First-principles data

Task: estimate the r2SCAN meta-GGA result for an extra Cl atom in amorphous Ta50Si20N30 (in one cell, at the highest saddle of the easiest endless path, with nearby atoms Si 2.26, Ta 2.39, Ta 2.45, Si 2.46, Ta 2.47, Ta 2.65 Å away) (remark: a learned potential made the glass).
Answer: Bader charge QB of chlorine -1.04 e, rough estimate of the partial volume of chlorine 21.6 Å3 and maximum atomic displacement in the host (occurring for Si) 1.64 Å